Simulation summary

[LAK on r2SCAN geometries] amorphous InGaZnO4 of low density (4.75 g/cm³), O atom (neighbours Zn at 2.00 Å (which has 4 O), In at 2.03 Å (6 O), In at 2.09 Å (5 O); 3.78 Å from the defect) at an O vacancy (charge 0; the missing O was bonded to 3 In; nearest metals In at 1.9 Å, In at 2.1 Å, In at 2.4 Å, Ga at 3.3 Å and Ga at 3.6 Å) (remark: such values missed their lab check; a learned potential made the glass): ¹⁷O quadrupolar coupling constant C_Q = 3.53 MHz, η_Q = 0.49
[RPBE] one adsorbed Ti atom on the bare (100) surface of TiN, no chemical reaction with the support (remark: the same calculation in r2SCAN+rVV10 missed its lab check): energy required to remove the adatom from the surface to vacuum as a free atom = 2.46 eV
[TASK on r2SCAN geometries] ZnO (P63mc) with Sc on 2.78% of the Zn sites (1.2×10²¹ cm⁻³), periodic array of neutral dopants, at the undoped r2SCAN lattice, no spin-orbit coupling (remark: the same calculation in HSE06 missed its lab check): optical effective mass along the c axis (undoped host, rigid bands, same electron concentration) = 0.447 m₀, free-carrier optical mass for light polarized perpendicular to c (rigid-band host, equal electron concentration) = 0.467 m₀
[DFT-HSE06] CuAu-ordered GaAlAs2 (No. 115), Ru_Ga, alloy with ordered site occupancies (remark: less sure for a partly filled d or f shell): (+1/0) level relative to the valence band maximum = 0.78 eV, (+1/0) level's depth below the conduction band minimum = 1.07 eV, (0/−1) level relative to the valence band maximum = 1.24 eV, (0/−1) level's depth below the conduction band minimum = 0.60 eV
[r2SCAN+rVV10] ZnO in the flat-layer P6_3/mmc-type hexagonal structure (planarity imposed), 50% of cation sites occupied by Mg, pinned to the wurtzite polymorph's (0001) surface mesh, biaxial in-plane strain of -3%, cation disorder from a single Zn24Mg24O48 SQS (remark: not checked against measurements): cell parameter a = 3.150 angstrom, c-axis lattice constant = 5.173 angstrom
[r2SCAN molecular dynamics] a-Si3N4 with F and NH after structural rearrangement, one impact of a neutral 25 eV Ar atom, incident along the normal, aimed at a point 0.1 Å from the middle of the widest gap between the top atoms, on a line that passes 0.24 Å from H 1.7 Å below the top and 0.37 Å from N 2.5 Å below the top, slab at 0 K, depths below the host's highest atom, negative above it (remark: the total energy wasn't well conserved; one trajectory, not a mean; a learned potential made the glass): net potential-energy increase ΔE_p after 264.9 fs = 5.05 eV
[DFT-r2SCAN] nitrogen at the asymmetric Σ9 (111)/(-1-15)[1-10] tilt boundary in face-centered cubic copper, one solute per 1.00 nm² of boundary area (remark: not checked against measurements): ΔE_FS, interstitial solute from bulk Cu to the cleaved surface, solute not relocated after cleavage (negative if bound) = -0.67 eV
[r2SCAN (VASP)] SiC (P63mc), V on Si's site at the double Shockley stacking fault (6,2) on (0001), 4H polytype, Zhdanov numbers counted towards the Si face, charge +1: Bader charge of V at the site nearest the fault plane = 1.7 e, minimum V–C separation for the site nearest the fault plane = 1.920 angstrom, off-center displacement of V at the site closest to the fault plane = 0.00 angstrom, Bader charge on V in the bulk-like region far from the fault = 1.7 e, distance from V to its nearest C neighbor in the bulk-like region far from the fault = 1.922 angstrom, off-center displacement of V far from the fault = 0.04 angstrom
[RPBE//rev-vdW-DF2] adsorbed HF on Ru(0001) with preadsorbed F at 9.8 atoms/nm², surface cell area 1.02 nm² (remark: the same calculation in rev-vdW-DF2 missed its lab check on clean surfaces; an adsorbed state may be short-lived): adsorption energy E_ads (negative = bound) = -0.25 eV
[r2SCAN+rVV10] pristine Ge(100) with tilted dimers in a p(2×2) arrangement, reaction SiH3Cl → SiH3* + Cl*, 1.28 nm² supercell (remark: this method missed its lab check on barriers; a lower path may exist): activation barrier relative to the adsorbed state = 0.26 eV, saddle-point energy relative to the isolated reactants = -0.19 eV
[DFT-HSE06] trigonal Te (P3121), interstitial N, with the pure elements as reservoirs (remark: an unsure finite-size correction; a lower state may be missing; not checked against measurements): defect formation energy E^f for a mid-gap Fermi level = 3.27 eV, preferred defect charge q with the electron chemical potential at mid-gap = -1 e, E_form at the VBM (q = 0) = 3.36 eV, E_form at the VBM (q = -1) = 3.63 eV
[HSE06 + Boltzmann transport with a constant mean free path] LaOsSi3 (I4mm), r2SCAN structure (remark: the same calculation in r2SCAN missed its lab check): normal Hall coefficient at 295 K (low field along a, negative for n-type conduction) = 1.07 ×10⁻¹⁰ m³/C, normal Hall coefficient at 295 K in a weak magnetic field parallel to c (negative for n-type conduction) = 1.86 ×10⁻¹⁰ m³/C, direction-averaged initial slope dρ_H/dB of the ordinary Hall resistivity at 295 K (negative if electron-like) = 1.33 ×10⁻¹⁰ m³/C